Computed values

When the reaction MoHCp(CO)3(g) + 5 H2O(g) → Mo(s) + 8 CO(g) + 8 H2(g) is calculated with ωB97M(2) with measured sublimation enthalpies (remark: the same calculation in ωB97M-V missed its lab check), the reaction enthalpy at 298 K is 7.16 eV.

We ran CCSD(T) with measured sublimation enthalpies on the reaction RuCp2(g) + 6 O3(g) → Ru(s) + 8 CO2(g) + 2 CO(g) + 5 H2(g) and found that its reaction enthalpy at 298 K is -46.35 eV.